DFT results

r²SCAN predicts that Ti2MoC3 (Pnma) has an electric field gradient Vzz at Mo of -3.84 ×10²¹ V/m², a molybdenum electric field gradient (EFG) asymmetry parameter of 0.51, a magnitude of the Mo quadrupole coupling constant of 2.04 MHz and a highest nuclear quadrupole resonance frequency of molybdenum of 0.585 MHz.